Simulation summary

With PBEsol on HSE06 geometries, we obtain for iron on the silicon site in 3C-SiC (3C polytype, charge +1, spin 1/2, about D2d symmetry, nucleus: C with 4 Si at 1.89 Å, 4.74 Å from the atom with the most spin, mean of 8 alike) (remark: the ground state is unsure; may be spin-contaminated; not a gapped ground state in this method) a carbon-13 contact hyperfine coupling of 0.18 MHz, a dipolar ¹³C hyperfine coupling constant T (A∥ = a_iso + 2T) of -0.17 MHz and a spin density integrated over the atom's Voronoi cell of -0.002 electrons.
With PBEsol on HSE06 geometries, we obtain for a substitutional mercury atom in C (Fd-3m, cubic) (charge +1, spin 3/2, about Td symmetry, nucleus: C with 4 C at 1.52 to 1.55 Å, 2.27 Å from the atom with the most spin, mean of 12 alike) a carbon-13 contact hyperfine coupling of 9.45 MHz, a dipolar ¹³C hyperfine coupling constant T (A∥ = a_iso + 2T) of 1.69 MHz and a spin density integrated over the atom's Voronoi cell of 0.038 electrons.
Calculations on the complex formed by oxygen on the nitrogen site and carbon on the nitrogen site in wurtzite AlN (charge +1, spin 1/2, about C1 symmetry, nucleus: C with 4 Al at 1.91 to 2.04 Å, part of the defect and with the most spin) with r²SCAN on HSE06 geometries (remark: in a test radical the isotropic part was over 25% off the all-electron value) yield a carbon-13 contact hyperfine coupling of 62.4 MHz and a dipolar ¹³C hyperfine coupling constant T (A∥ = a_iso + 2T) of 55.0 MHz.
With DD-PBE0 on HSE06 geometries, we obtain for the complex formed by carbon on the oxygen site and carbon on the oxygen site in α-Al₂O₃ (R-3c, rhombohedral) (charge -1, spin 1/2, about C1 symmetry, nucleus: C with 1 C at 1.59 Å and 4 Al at 1.92 to 2.13 Å, part of the defect, 1.59 Å from the atom with the most spin) a carbon-13 contact hyperfine coupling of 3.43 MHz, a dipolar ¹³C hyperfine coupling constant T (A∥ = a_iso + 2T) of 18.8 MHz and a spin density integrated over the atom's Voronoi cell of 0.171 electrons.